Computed values

Crystal & Space group & System & Theory & Remark & Isotropic ⁷⁵As hyperfine coupling a [MHz] & Axial ⁷⁵As hyperfine coupling b (A∥ = a + 2b) [MHz] \\
\hline
zinc-blende GaAs & F$\bar{4}$3m & arsenic–boron defect pair (As$_\text{Ga}$–B$_\text{Ga}$), charge +1, spin 1/2, about Cs symmetry, nucleus: As with 4 As at 2.49 to 2.65 Å, part of the defect, 2.65 Å from the atom with the most spin & PBEsol on HSE06 geometries & the isotropic part lacks core polarization; in a test radical the isotropic part was over 25% off the all-electron value & 2067 & -8.22 \\